DFT results

compound, space group, method, remark, computed E_gap [eV]
Mg7Zn8Os(CO3)16, R-3, r2SCAN, -, 1.68
GeTa2Te4, P2_1/c, HSE06, -, 0.09
MgBeS2, Pna21, GW (G₀W₀@r2SCAN), -, 6.05
M'-type dysprosium orthotantalate, -, HSE06, 4f levels left out, 5.69
MgCd2BeS4, Pc, HSE06, -, 3.36
Ti18Ta2O41, C2, r2SCAN+U, -, 1.83
AgCuVO4, Pnma, HSE06, -, 2.98
Na2SrGeSb2(PO4)6, R3, HSE06, -, 4.16
LiBa7Ca8O16, P1, r2SCAN0, -, 2.23
Ba4Cu2MgScO5TeSeF, P4/nmm, HSE06+D3, -, 2.31
KH11C6O2, P-1, HSE06+D3, -, 6.54
YBi2ScO8, C2/c, HSE06, -, 2.41